According to r²SCAN, S at infinite dilution in orthorhombic InPtSr [Pnma, #62] (remark: it replaces Pt) has a heat of solution at saturation of 2.01 eV and a change of volume of 7.5 Å³ per solute atom.
According to r²SCAN+rVV10 with HSE06 band edges, sulfur-site chlorine in monoclinic BiS2 [C2/m, #12] (Wyckoff site 4i, x = 0.16, y = 0, z = 0.84) has a transition level above valence band (+1/-1) of 1.26 eV and a transition level below conduction band (+1/-1) of 0.43 eV.
According to r²SCAN, a randomly mixed alloy of Cu2SiSe0.312S2.688 [Cc, #9] has an energy of formation of -0.53 eV/atom.
At the r²SCAN+rVV10 level, trigonal ZnTmRbBr6 [P312, #149] (remark: 4f levels left out) shows an energy above hull of 47 meV/atom and a density of 4.28 g/cm³.
At the r²SCAN with HSE06 band edges level, Mg on Cu's site in BaCu2O2 [I41/amd] (in the growth that favours it most) shows a formation energy with Fermi level in mid gap of 2.46 eV.
At the r²SCAN level, MoSi2-type ZnTi2 [I4/mmm, #139] shows a volume of 16.1 Å³/atom.
At the r²SCAN level, the cubic ordered Ga0.75Al0.25N (110) surface [P-43m, #215] (terminated by GaAlN2 over Ga2N2, from the bulk band edges) shows an ionization energy of 6.11 eV.
At the r²SCAN level, the (001) surface of LaFe2Si2 [I4/mmm] (ending in Si over 2 Fe) shows a work function of 5.01 eV.